Simulation summary

We ran r2SCAN meta-GGA on Al0.67Sc0.33N:La (4.17 cat%), layered hexagonal structure with the layers fixed flat (zero stress, one Al30Sc16La2N48 special quasirandom structure (SQS)) (remark: not checked against measurements) and found that its ΔE vs. wurtzite (B4) is 138.6 meV per formula unit.